Calculated properties

Formula; System; Functional; Remark; Result
amorphous Ga-Zn-O with Ga:Zn = 2:1; "Zn atom (bonded to 4 O; to 5 O without the defect; 2.46 Å from the defect) at an O vacancy holding two H (charge 0; as two H on metals; the missing O was bonded to 2 Ga and 2 Zn; nearest metals Ga at 2.2 Å, Ga at 2.4 Å, Zn at 2.5 Å, Zn at 2.6 Å and Ga at 3.6 Å)"; DFT (r2SCAN); "such values missed their lab check; a learned potential made the glass"; "quadrupole coupling C_Q of ⁶⁷Zn -23.9 MHz; field-gradient asymmetry η 0.35"
amorphous In-Ga-Zn oxide (In:Ga:Zn = 2:1:3); Zn atom (bonded to 5 O at 1.95 to 2.50 Å), defect-free, quenched sample 4; DFT (r2SCAN); "such values missed their lab check; a learned potential made the glass"; "quadrupole coupling C_Q of ⁶⁷Zn 17.6 MHz; field-gradient asymmetry η 0.55"
amorphous Ga-Zn oxide (Ga:Zn = 1:2); Zn atom (bonded to 4 O at 1.87 to 2.14 Å), defect-free, quenched sample 7; HSE06 on r²SCAN geometries; "such values missed their lab check; a learned potential made the glass; the sign means little, as η is near 1"; quadrupole coupling C_Q of ⁶⁷Zn -24.9 MHz
amorphous In-Zn-O with In:Zn = 1:5; Zn atom (bonded to 4 O at 1.95 to 2.04 Å), defect-free, quenched sample 5; HSE06 on r²SCAN geometries; "such values missed their lab check; a learned potential made the glass"; quadrupole coupling C_Q of ⁶⁷Zn 32.8 MHz